| Crystal | Space group | System | Functional | Remark | Result |
|---|---|---|---|---|---|
| B4N2PAs | R3m | uniaxial strain ∥ [0001]: -1.5%, transverse dimensions constant | HSE06 | - | calculated energy band gap 0.8 eV |
| Mn2AlSi | I4mm | - | AM05 | doubtful: it includes the strain energy of another functional's geometry | E_f -0.3 eV per atom |
| Mg4Bi2AsPO12 | Amm2 | at 3 GPa | r2SCAN | - | a 5.309 Å; unit cell dimension b 7.785 Å; c lattice constant 11.90 Å; density ρ 5.492 g/cc; ⟨dNN⟩ 1.813 Å; maximum distance from As to its first-shell neighbors 1.684 Å |
| Cs2MoO2S2 | C2/c | -2.4% biaxial strain in the (001) plane | r2SCAN | - | strain energy Es 3.535 meV per atom; average in-plane stress (σxx + σyy)/2 (tensile > 0) -0.859 GPa |
| AlAsS4 | I-4 | - | LDA | - | calculated energy band gap 1.5 eV |
| C15 LaRh2 | Fd-3m | - | MACE-MPA-0 (machine-learned potential) | without LO-TO splitting | top zone-centre optical mode 214 cm-1 |
| sodium aluminum iodide | I-4 | - | SG4 | doubtful: it relaxed to a cell whose proportions differ from the given one's by over 8% | electron effective mass m* 0.47 m0 |
| TiW2CN2 | Cm | - | PBEsol | doubtful | λ 0.074; electron mean free path at 300 K 33.62 nm |
| Sr2AuO2Br | R-3m | - | PBEsol | without LO-TO splitting | top zone-centre optical mode 595 cm-1 |
| Ta2RuAl3 | P63/mmc | - | MACE-MPA-0 (machine-learned potential) | - | polycrystalline shear modulus in the Voigt-Reuss-Hill approximation 82.96 GPa; E_Hill 216.0 GPa; c11 278.9 GPa; c12 132.6 GPa; c13 129.9 GPa; c33 293.4 GPa |
| InAl2BN4 | P-42m | external pressure of 5 GPa | PBEsol | - | lowest optical phonon frequency at Γ (imaginary shown as negative) 207.2 cm-1; Tr(κL)/3 at 300 K 58.35 W/mK; phonon thermal conductivity perpendicular to the c-axis at 300 K 61.41 W/mK; lattice thermal conductivity in the c direction at 300 K 52.22 W/mK; isotropic average of the lattice thermal conductivity tensor at 300 K in the absence of isotopic disorder 58.95 W/mK |
| SnBi4O7 | P-3m1 | - | r2SCAN+rVV10 | - | calculated energy band gap 0.0 eV |